Calculated properties

With DFT (r2SCAN), we obtain for the (112) facet of tetragonal La₂MgRh₄Ge₃ (space group P-4m2, #115) an E_vac − EF of 3.70 eV.
With DFT (r2SCAN), we obtain for the (100) facet of orthorhombic CaPd₄P₃ (space group Pnma, #62) an E_vac − EF of 4.68 eV.